| Formula | Case | Functional | Remark | Energy relative to 2 perovskite SrZrO3 + 1 rock-salt SrO [meV per formula unit] |
|---|---|---|---|---|
| Sr₃Zr₂O₇ member of the Ruddlesden-Popper homologous series | stress-free | HSE06 on r2SCAN+rVV10 geometries | not checked against measurements | 48.8 |